Calculated properties

Calculations on the (100) surface of LiBaGaP2 in C2/m (16.2 Å film) with DFT-PBEsol yield an electron affinity (EA) of 2.95 eV.
Calculations on a slab cut parallel to the (10-10) plane of C<sub>3</sub>Nb<sub>4</sub>V<sub>2</sub> (~9 Å slab cut parallel to {11-20} of the hexagonal parent structure, with W occupying the outermost Nb sites) with HISS yield an average DOS within approximately ±0.2 eV of the Fermi level of 0.266 states/eV per atom, a spin polarisation near the Fermi level of -3.05 % and a max. atomic spin moment m<sub>s</sub> of 1.653 μB.